Simulation summary

formula, symmetry, system, theory, remark, surface formation energy [J/m2]
AlGaP₂(112̄0) slab, P3m1, 9.6 Å film, PBE+D3(BJ), doubtful: it includes the strain energy of another functional's geometry, 1.01
Mg2CdZnO4, Cm, "(010) surface, 8.4 Å film", DFT (r2SCAN), doubtful: it includes the strain energy of another functional's geometry, 1.16
epsilon-FeSi-type NiSi(001) slab, -, 8.9 Å film, PW91, -, 0.95
MoTiN(110) slab, I4₁md, 7.4 Å film, PET-OMat-S (machine-learned potential), -, 2.43
beta-MgAgSb(100) slab, -, 4.5 Å film, PBE+D3, doubtful: it includes the strain energy of another functional's geometry, 0.64
Na3PN2O6, Imm2, "(010) surface, 5.2 Å film", revPBE, doubtful: it includes the strain energy of another functional's geometry, 0.20
Al₃PAs₂(112̄0) slab, P3m1, 6.0 Å film, DFT-PBE, -, 0.80
NiCoSi₄(101) slab, P4/mmm, 6.2 Å film, PW91, doubtful: it includes the strain energy of another functional's geometry, 1.29
GaScY₂N₄(112̄0) slab, R3m, 4.9 Å film, DFT (r2SCAN), -, 2.02
VKSe₂(001) slab, C2/c, 5.2 Å film, DFT-PBEsol, -, 0.77
NiMnTe₂(112̄0) slab, R3̄m, 7.6 Å film, PET-OMat-S (machine-learned potential), -, 0.43
MnCaO₃(100) slab, Pnma, 5.4 Å film, DFT (LDA), not the ground state; doubtful: it includes the strain energy of another functional's geometry, 1.25